Computed values

| Compound | Symmetry | Functional | Shear modulus [GPa] | Young's modulus [GPa] |
|---|---|---|---|---|
| Cu24Al7Sn | Pm-3m | r2SCAN | 49 | 133 |
| ZrSnO4 | P2/c | PBEsol | 72 | 189 |
| Lu2BiO2 | I4/mmm | r²SCAN+rVV10 | 40 | 104 |
| Al23O7 | P3m1 | PBEsol | 54 | 139 |
| Lu2HfN3 | P-3m1 | r2SCAN | 172 | 408 |
| CsB3C2N2 | P-6 | r2SCAN | 51 | 126 |
| YNi4Ge | P6222 | r2SCAN | 68 | 180 |
| Ta6CN2 | P-31m | PBEsol | 144 | 372 |
| CoNi2Si6 | P-3m1 | r2SCAN | 89 | 230 |
| Cs3Al11O18 | P21/m | r²SCAN+rVV10 | 37 | 98 |
| Hf2Zn2GeSi | Pmn21 | r2SCAN | 74 | 188 |
| SrY2Si3O10 | P-1 | r2SCAN | 50 | 129 |
| KGaAl4O2N4 | I-4m2 | r²SCAN+rVV10 | 71 | 182 |
| RbNa2PO4 | I-42m | r2SCAN | 26 | 68 |
| Ni2GaSi | P4/mmm | r2SCAN | 57.9 | 157 |
| Li2AgAs | Cmcm | r²SCAN+rVV10 | 17 | 45 |
| Hf4Zr16O37S | P1 | r2SCAN | 90 | 228 |
| Cd4TeSeS2 | I-42m | r²SCAN+rVV10 | 15 | 40 |
| Ra2CeOsO6 | Fm-3m | r²SCAN+U | 65 | 170 |
| LiPt3Cu | P3m1 | r2SCAN | 71 | 188 |
| PdPt2Ag12Au21 | P-1 | r2SCAN | 30 | 83 |
| CoNi12Ga2Sb | P4/mmm | r2SCAN | 96 | 249 |
| Ga(OH)2Cl | P1 | r2SCAN | 22 | 58 |
| Pt5Ga3 | Pbam | r2SCAN | 51 | 141 |
| Hf3GeSi5 | Cmcm | r2SCAN | 98 | 236 |
| Zr3Pb2C2 | P-3m1 | r2SCAN | 59 | 145 |
| KMgH2(BH4) | Cmcm | r2SCAN | 6 | 17 |
| Ba3Y2O6 | Cmce | r2SCAN | 37 | 98 |
| delta-Ni3Sb | - | r2SCAN | 58 | 157 |
| CsPt2Si2 | Fmmm | r2SCAN | 21 | 54 |
| CsSc2O2N | P-3m1 | r²SCAN+rVV10 | 78 | 195 |
| ZnF2·H2O | Cmcm | r2SCAN | 30 | 79 |